Computed values

Crystal  Space group  Functional  Result
nickel(II) chromite  Ima2  r²SCAN+U  splitting between the top valence band and the next same-spin band 0.00 eV
Dy₃CoGaS₇  P6₃  r2SCAN meta-GGA  splitting between the top valence band and the next same-spin band 0.00 eV
K2Cr2GeS6  C2/m  r2SCAN meta-GGA  splitting between the top valence band and the next same-spin band 0.00 eV
Sr₂VS₄  P2₁/m  r²SCAN+rVV10  splitting between the top valence band and the next same-spin band 0.00 eV
Ce₄B₄I₅  C2/m  r²SCAN+rVV10  splitting between the top valence band and the next same-spin band 0.14 eV
FePaV2O6  P1  r²SCAN+U  splitting between the top valence band and the next same-spin band 0.03 eV
Ca₂MnPtO₆  C2/m  r²SCAN+U  splitting between the top valence band and the next same-spin band 0.03 eV
Tl₂BiFeO₆  C2/c  r²SCAN+U  splitting between the top valence band and the next same-spin band 0.00 eV
Sr₃CaMn₂O₅S₂  I4̄m2  r2SCAN meta-GGA  splitting between the top valence band and the next same-spin band 0.00 eV
FeTiMoO₆  P4₂nm  r²SCAN+U  splitting between the top valence band and the next same-spin band 0.00 eV
SrFe(PO4)F2  P21/c  r²SCAN+U  splitting between the top valence band and the next same-spin band 0.00 eV
Fr₂TlCrF₆  Fm3̄m  r²SCAN+U  splitting between the top valence band and the next same-spin band 0.00 eV; ΔE to VB top of opposite spin 1.02 eV